## InGaO3 (R-3), (0001) in-plane biaxial strain of +2%
PBE+D3(BJ) results
energy relative to the unstrained cell: 9.983 meV/atom
mean in-plane stress, positive in tension: 6.790 GPa

## Zn3SSeTe (P3m1)
DFT (PBEsol) results
theoretical band gap: 0.4 eV

## Cd2Zn2S3Se (P3m1), in the Mg2Zn2S3Se lattice
DFT (PBE) results
lowest optical phonon at the zone centre (negative if imaginary): 27.23 cm⁻¹

## NiAsS3 (C2/m), in the NiPS3 lattice
DFT (PBE) results
theoretical band gap: 0.0 eV